DFT results

PBE gives Al2NP(100) (space group P-4m2, tetragonal) (12.4 Å thick layer) an electron affinity χ of 4.17 eV.
PBEsol predicts that a (0001) film of tantalum disilicide (thickness ≈ 9 Å, Nb substituted for the outermost Ta) has a vacuum work function of 4.09 eV.
r2SCAN gives NiFe2Ru (space group P4/mmm, tetragonal) (remark: doubtful: the average over energy may be far from the value at the Fermi level itself, and can even change the other way) an electronic density of states near the Fermi level (within about 0.4 eV) of 1.059 states/eV per atom and a spin polarization near the Fermi level of -21.03 %.
r2SCAN predicts that ordered Sc2.5In0.5YN4 (space group Pm, monoclinic) has a hole conductivity effective mass (directional harmonic mean) of 0.478 m_0 and a ΔE_mix vs. P21/m Sc3YN4 and P21/m In3YN4 of 12.93 meV/atom.
Experiment gives Li3Bi (Fm-3m) an ionisation energy of 3.6 eV (photoemissive threshold). PBE gives the (10-10) surface of Li3Bi (space group P63/mmc) (8.3 Å film) an ionization energy of 3.57 eV.
PBE predicts that InK6As3 (space group P21/m, monoclinic) has a formation enthalpy of -0.41 eV/atom.
HSE06 gives Cu6AsPS8 (space group Pm, monoclinic) a calculated VBM–CBM gap of 1.07 eV.
Experimentally, In0.5Ga0.5P (phase not stated) has a band gap of 1.83 eV (p-type). PBEsol+D3 gives ordered In0.5Ga0.5P(11-20) (space group P3m1, trigonal) (8.0 Å thick layer) a calculated VBM–CBM gap of 1.67 eV.
PBEsol predicts that TiZrHfN3(010) (space group Imm2, orthorhombic) (8.9 Å thick layer) has a mean distance to the closest neighbouring atom of 2.128 Å, a film thickness measured between the outermost atomic centers of 6.781 Å and a minimum atomic pair distance r_min of 2.040 Å.
PBEsol predicts that Zn4S3Se (space group Cm) has a mean nearest-neighbour (NN) distance of zinc for a coordination number of 4 of 2.352 Å.
Measurements on SnS (Pnma) find an ionisation energy of 4.71 eV (single crystal, 300 K, XPS). HSE06@PBE predicts that orthorhombic tin monosulfide(010) (space group Pnma, orthorhombic) (4.0 Å thick layer) has an ionization energy of 5.46 eV.
r2SCAN predicts that ordered Ca0.5Ba0.5ZrO3 (space group Amm2, orthorhombic) (remark: doubtful) has a hole conductivity effective mass (directional harmonic mean) of 2.211 m_0.
r2SCAN predicts that Pd2CoTi3Ge3(010) (space group Amm2, orthorhombic) (17.2 Å thick layer) has an electronic density of states near the Fermi level (within about 0.2 eV) of 0.662 states/eV per atom.
EAM (force field) gives the (101) surface of L10 PdPt (space group P4/mmm) (6.8 Å film) a surface energy γ of 1.90 J m-2.
LDA gives the (100) surface of CdHgZnTe3 (space group Imm2) (6.7 Å film) an ionization energy of 5.22 eV.
PBE gives NiCo2Si6 (space group P-3m1, trigonal) an electronic density of states near the Fermi level (within about 0.4 eV) of 0.227 states/eV per atom.